crystal; symmetry; system; theory; remark; result; expt.
Ag2ZnCdInGa; Pm; 2 + 2 superlattice; r2SCAN; doubtful: the k-mesh, or the interpolation on it, may be too coarse; "unit-cell edge length a 6.930 angstrom; lattice constant b 3.156 angstrom; c-axis lattice parameter 10.53 angstrom"; -
CsCl-type RhIn; -; -; r2SCAN; -; "unit-cell edge length a 3.209 angstrom; ρ_calc 10.94 g/cm3; average nearest-neighbor distance 2.779 angstrom; average distance from In to its 8 nearest neighbors 2.779 angstrom"; a = 3.2 Å (CsCl type (B2))